Calculated properties

crystal; space group; case; method; remark; result; expt.
CdHgTe2; P4/mmm; 1 + 1 superlattice; DFT (PBEsol); -; density of states within about 0.4 eV of the Fermi energy 0.456 states/eV per atom; -
rutile WO2; P42/mnm; -; r2SCAN meta-GGA; -; "density of states within about 0.4 eV of the Fermi energy 0.306 states/eV per atom; arithmetic mean of the Voigt and Reuss shear moduli 160.1 GPa; E_Hill 411.0 GPa; C11 463.9 GPa; C12 347.6 GPa; C13 173.8 GPa"; -
Y4CdPdAg2; P4/nmm; 2 + 2 superlattice; optB88-vdW; -; density of states within about 0.4 eV of the Fermi energy 0.771 states/eV per atom; -
monoclinic lanthanum(III) selenide; P2₁/m, No. 11; -; GW (G0W0@r2SCAN); -; calculated band gap 1.50 eV; La2Se3 (I-43d): band gap 2.3 eV
monoclinic NaLiTi₂S₄; P2₁/m, No. 11; 2 + 2 superlattice; r2SCAN meta-GGA; -; "mean Na–neighbor distance (6 nearest neighbors) 2.756 Å; mean Li–neighbor distance (6 nearest neighbors) 2.653 Å"; -
AuAlSn; Pmmn; 2 + 2 superlattice; DFT (PBEsol); -; bulk elastic modulus 83 GPa; -
cubic Zr₄C; Pm3̄m, No. 221; -; HSE06 hybrid DFT; -; calculated band gap 0.00 eV; -
orthorhombic YCu₂Ni₂In; Imm2, No. 44; 1 + 1 superlattice; PET-OMat-S (machine-learned potential); -; θ_D from elastic constants 318.2 K; -
KNaCu2Te2; P-3m1; -; PBEsol+SOC; -; electron effective mass 0.09 m_0; -
orthorhombic Co₄Ni; Immm, No. 71; -; DFT (PBEsol); -; "a 2.436 Å; lattice parameter b 3.485 Å; unit-cell edge length c 12.20 Å; theoretical density 9.439 g cm⁻³; mean nearest-neighbour distance 2.428 Å; mean Ni–neighbor distance (12 nearest neighbors) 2.452 Å"; -
tetragonal VCoSi₂; P4/nmm, No. 129; -; r2SCAN meta-GGA; -; density of states within about 0.4 eV of the Fermi energy 0.628 states/eV per atom; -
orthorhombic ZrScCu₄Ag₆; Pmm2, No. 25; 1 + 1 superlattice; MS-PBEl; doubtful: it includes the strain energy of another functional's geometry; heat of formation -0.10 eV atom⁻¹; -
cubic V₆PdPt; Pm3̄, No. 200; 1 + 1 superlattice; DFT (PBEsol); -; "density of states within about 0.4 eV of the Fermi energy 1.274 states/eV per atom; arithmetic mean of the Voigt and Reuss shear moduli 98.60 GPa; E_Hill 258.4 GPa; highest Gamma-point phonon wavenumber of the calculated cell 280.3 1/cm; Poisson's ratio ν_H in the Hill approximation 0.311; polycrystalline longitudinal sound velocity 6.181 km/s"; -
orthorhombic FeCoNi₂; Pmm2, No. 25; -; EAM (force field); -; mean atomic volume 11.1 Å3/atom; -
Co2HfSiGe; I4mm; 1 + 1 superlattice; LAK; -; density of states within about 0.4 eV of the Fermi energy 0.461 states/eV per atom; -
trigonal Co₂PdNi₃; P3m1, No. 156; -; DFT (PBEsol); -; "theoretical density 9.867 g cm⁻³; mean nearest-neighbour distance 2.454 Å; a 2.524 Å; unit-cell edge length c 12.21 Å; mean Pd–neighbor distance (12 nearest neighbors) 2.571 Å"; -
TiSeHBr; R3m; -; PBEsol+DMFT; -; "maximum long-time d-shell magnetic moment in the paramagnetic phase 0.000 Bohr magnetons; maximum short-time (τ = 0) d-shell moment 1.517 Bohr magnetons"; -
Ti2Fe2Ir2AlGa; P-4m2; 2 + 2 superlattice; HSE06 hybrid DFT; -; mean atomic volume 13.1 Å3/atom; -
cubic NaSrHgBi; F4̄3m, No. 216; -; RPA@r2SCAN; -; heat of formation -0.69 eV atom⁻¹; -
IrCd2Sn2; Aea2; 1 + 1 superlattice; PET-OMat-S (machine-learned potential); -; mean atomic volume 24.1 Å3/atom; -
CoIr2Si2; P-3m1; -; r2SCAN meta-GGA; -; "theoretical density 12.60 g cm⁻³; mean nearest-neighbour distance 2.371 Å; a 3.902 Å; unit-cell edge length c 4.993 Å; mean Co–neighbor distance (6 nearest neighbors) 2.427 Å"; -
orthorhombic TiMo; Pmmm, No. 47; 1 + 1 superlattice; r2SCAN+rVV10; -; density of states within about 0.4 eV of the Fermi energy 1.151 states/eV per atom; -
hexagonal Cr₂Co₂SiGe; P6̄m2, No. 187; 1 + 1 superlattice; WC; -; net magnetization 0.64 Bohr magnetons per atom; -
tetragonal Ir₄CoPtNi₂; P4̄m2, No. 115; 1 + 1 superlattice; HSE06 hybrid DFT; -; density of states within about 0.4 eV of the Fermi energy 0.758 states/eV per atom; -
MnRuAs4; P2/m; -; r2SCAN meta-GGA; -; "a 5.360 Å; lattice parameter b 3.084 Å; unit-cell edge length c 6.195 Å; theoretical density 7.389 g cm⁻³; mean nearest-neighbour distance 2.456 Å; ∠(a, c) of the conventional cell 90.48 °"; -
K2Na2PoTe; P4mm; 1 + 1 superlattice; r2SCAN-L; -; electron effective mass 0.22 m_0; -
MnIr3; P63/mmc; -; MS2; "not the ground state; doubtful: it includes the strain energy of another functional's geometry"; heat of formation -0.12 eV atom⁻¹; -
orthorhombic In₂BrCl; Pmmm, No. 47; 3 + 3 superlattice; DFT (PBEsol); doubtful; "mean high-frequency relative permittivity 6.876; isotropically averaged refractive index n(λ → ∞) 2.622"; -
Zr6Ga2CN; C2/m; 1 + 1 superlattice; r2SCAN meta-GGA; -; density of states within about 0.4 eV of the Fermi energy 0.576 states/eV per atom; -
NaCaCl3; R3c; -; r2SCAN+D3(BJ); -; calculated band gap 6.26 eV; -
orthorhombic Cr₂FeGa; Immm, No. 71; -; DFT (PBEsol); -; density of states within about 0.4 eV of the Fermi energy 0.888 states/eV per atom; -
orthorhombic Zr₄In₂AlGa; Cmmm, No. 65; 1 + 1 superlattice; AM05; -; density of states within about 0.4 eV of the Fermi energy 0.702 states/eV per atom; -